First-principles data

## iPrOH adsorbed on dried amorphous SiO2, with strained, exposed Si and 1.4 free OH per nm², coverage 0.69 per nm², reacted: split into C3H7O (on Si) and H (on O), 1 O-H bond opened
r²SCAN+rVV10 results
remark: this method missed its lab check; one small patch, and a learned potential made the glass; the surface is metastable, as it has a lower form; other products may be lower
reactive adsorption energy from the gas (negative if exothermic): -2.45 eV